Task: estimate the rev-vdW-DF2 result for Rh(EtCp)(cod) adsorbed on Rh(211) precovered with 7.9 NH per nm² (1.78 nm² cell, cod: 1,5-cyclooctadiene) (remark: this method missed its lab check on clean surfaces; an adsorbate's ring lies on the surface, and has nearly left its metal; an adsorbed state may be short-lived; it binds differently on the clean surface).
Answer: change in adsorption energy relative to the clean surface (positive = weaker binding) 2.28 eV

Q: What does LAK on r²SCAN geometries give for an In atom (bonded to 6 O and 1 H; to 5 O without the defect; 2.39 Å from the defect) at an O vacancy with one H 4.2 Å away (charge -1; as H on metal; the missing O was bonded to 2 In and 1 Zn; the metals nearest to the vacant site are In at 1.6 Å, In at 1.8 Å, Zn at 2.2 Å, Zn at 2.6 Å and In at 3.4 Å) in amorphous InGaZnO4 of low density (5.24 g/cm³) (remark: such values missed their lab check, which had only other elements; a learned potential made the glass; metals trap two of the electrons, and in HSE06 such forms are almost never as stable as charge +1)?
A: The QCC C_Q for In-115 is -229 MHz.

Task: estimate the r²SCAN result for tin diffusion via vacancies in molybdenum phosphide (MoP) (space group No. 187) (substitutional on the P site, paired with V_P) (remark: not checked against measurements; activation energies built on it missed their lab check).
Answer: in-plane migration barrier, (001) plane 2.17 eV, upper bound on the 3D migration barrier 3.93 eV and energy of the highest solute–vacancy exchange transition state above the lowest-energy solute–vacancy pair 2.17 eV

Q: What does HSE06 on r²SCAN geometries give for an In atom (bonded to 5 O; 3.34 Å from the defect) at interstitial H (charge +1; as a hydroxyl; nearest metals Ga at 2.7 Å, Ga at 2.7 Å, In at 2.8 Å, In at 2.8 Å and In at 3.0 Å) in amorphous In-Ga-Zn oxide (In:Ga:Zn = 4:1:1) (remark: such values missed their lab check, which had only other elements; a learned potential made the glass)?
A: The QCC C_Q for In-115 is 293 MHz.

Q: What does LAK on r²SCAN geometries give for a Zn atom (bonded to 3 O at 1.85 to 1.90 Å) in a-In–Ga–Zn–O with cation ratio In:Ga:Zn = 1:3:6 (no defects, quench #8) (remark: such values missed their lab check; a learned potential made the glass)?
A: The ⁶⁷Zn C_Q is 60.0 MHz.

Q: What does r²SCAN on r²SCAN+rVV10 geometries give for reacted hexafluorobutadiene (split into C2F3 (on N and Si), C2F2 (on N and Si) and F (on Si)) on β-Si₃N₄ (0001) surface without adsorbates (coverage 0.67 × 10¹⁴ cm⁻²) (remark: the surface is metastable, as it has a lower form; other products may be lower)?
A: The adsorbate-induced vacuum level shift relative to the adsorbate-free surface is 0.44 eV.

Task: estimate the DD-RSH-CAM result for a ruthenium interstitial defect (Ruᵢ) in 2H-molybdenum disulphide (remark: a lower state may be missing; less sure for a partly filled d or f shell; this method missed its lab check).
Answer: (0/-) defect level below the bottom of the conduction band 0.47 eV

Q: What does ωB97X-D3(BJ) give for the pre-reaction complex of the gas-phase ligand exchange TiH₃Cl + BH₃ → TiH₄ + BH₂Cl (2S+1 = 1)?
A: The H-B MBO (additional reactant–reactant bond) is 0.67 and the net Hirshfeld charge on the first reactant moiety is 0.09 e.

Task: estimate the B3LYP-D4/C-PCM result for the third transition state in the aqueous cleavage of the Si-Si bond of SiH(OSiH3)(SiH3)-SiH3 (a cluster model of silicon's native oxide) by water (helped by NH3) (3 further explicit waters, etchant at 1 mol/L, associative path; at this point: H transfer).
Answer: Si(central)–Si(leaving) bond length 3.986 angstrom and abs(ν_imag) 974 1/cm

Task: estimate the r²SCAN result for Sb on Ni's site in amorphous Ni50Ta50 (mean over sites) (remark: not checked against measurements; a learned potential made the glass; only 2 sites gave a value).
Answer: E_sub (vs. bulk Sb and bulk Ni) 0.98 eV

Task: estimate the LDA result for perovskite SrZrO₃ with 1 Ca substituting for Zr and 1 O vacancy per 8 formula units (lowest-energy config. found, stress = 0, SG P1, pseudocubic a ≤ b ≤ c) (remark: the same calculation in r2SCAN+rVV10 missed its lab check; the cell is polar, so this may be a frozen ferroelectric's response).
Answer: soft phonon frequency for polarization along a 35 1/cm, soft-mode frequency along the b axis 52 1/cm, wavenumber of the soft transverse optical phonon polarised along c 212 1/cm, relative contribution of the soft mode to the lattice dielectric constant along a 0.36, relative weight of the soft mode in the phonon part of the permittivity (E ∥ b) 0.10 and c-axis soft-mode contribution normalized to the c-axis ionic dielectric constant 0.11

Q: What does RPBE on rescaled rev-vdW-DF2 geometries give for interstitial F in the subsurface of Al-terminated Al₃Ti(110) (F: 1.4 at./nm², strongest-binding site 2.15–5 Å deep) (remark: the same calculation in rev-vdW-DF2 missed its lab check on pure metals)?
A: The absorption energy E_abs of F referenced to HF(g) − 1/2 H₂(g) (negative when exothermic) is 1.18 eV and the E_rel with respect to F_ads is 2.43 eV.